First-principles data

* Ba2 Ga1 O6 V1 in #225: PET-MAD-S 1.6 (machine-learned potential) shear modulus (VRH average) 104.5 GPa, isotropic Young's modulus in the Voigt–Reuss–Hill (VRH) scheme 260.0 GPa, elastic stiffness c11 265.0 GPa, elastic stiffness c12 121.8 GPa, elastic stiffness c44 134.6 GPa, Poisson's ratio from the Hill-averaged bulk and shear moduli 0.244
* MgCd4Te5 in I-4m2, -1% biaxial strain in the (001) plane: AM05 mean atomic volume 34.8 Å³ per atom